## [Cr(C2H4NO2)(OH)(H2O)3]⁺(aq), octahedral, quartet, ligand bound by 1 amine N and 1 carboxyl O; ligand, in any protonation state: glycinate
B3LYP-D4/C-PCM with no outer waters results
bond length from Cr to the ligand's carboxyl O: 1.986 Å
bond length from Cr to the ligand's amine N: 2.061 Å
bond length from Cr to hydroxide: 1.881 Å
shortest bond length from Cr to water: 2.037 Å
longest bond length from Cr to water: 2.066 Å